{"compound": "Pb on Mo's site in free-standing monolayer 2H-MoS2", "method": "dielectric-dependent range-separated hybrid r2SCAN", "stable charge state at midgap Fermi level [e]": 0.00, "maximum stable defect charge q_max [e]": 1, "lower end of the range of stable charges [e]": -2}
{"compound": "substitutional Co–Se vacancy complex, with Co at the Mo site, in freestanding monolayer 2H-MoSe2", "method": "dielectric-dependent range-separated hybrid r2SCAN", "stable charge state at midgap Fermi level [e]": 0.00, "maximum stable defect charge q_max [e]": 1, "lower end of the range of stable charges [e]": -2}
{"compound": "Hf on W's site beside O on Se's site in free-standing monolayer 2H-WSe2", "method": "DFT-HSE06", "stable charge state at midgap Fermi level [e]": -1, "maximum stable defect charge q_max [e]": 0.00, "lower end of the range of stable charges [e]": -2}
{"compound": "Cl_S(inner) in freestanding 1L TiS3", "method": "r2SCAN+rVV10", "stable charge state at midgap Fermi level [e]": 1}
{"compound": "Mn_i (intralayer) in free-standing monolayer 2H-MoTe2", "method": "DFT-HSE06", "stable charge state at midgap Fermi level [e]": 0.00, "maximum stable defect charge q_max [e]": 1, "lower end of the range of stable charges [e]": -1}